DFT results

formula, system, theory, remark, result
reaction CpH* → (Cp)* + H* on Al/Ni-terminated NiAl(110) precovered with 6.4 Al(CH3) per nm², simulation cell of 0.94 nm² in the surface plane, rev-vdW-DF2, not checked against measurements, reaction energy (each species adsorbed separately) 1.28 eV
free pair of neutral chlorine and niobium atoms, for the lowest-energy unrestricted determinant found, scalar-relativistic LDA, unlike r2SCAN's, net number of unpaired spins (0.35 Å apart) 2; net number of unpaired spins (1.1 Å apart) 0.00; net number of unpaired spins (1.3 Å apart) 2; net number of unpaired spins (1.4 Å apart) 2; net number of unpaired spins (1.5 Å apart) 2; net number of unpaired spins (1.6 Å apart) 2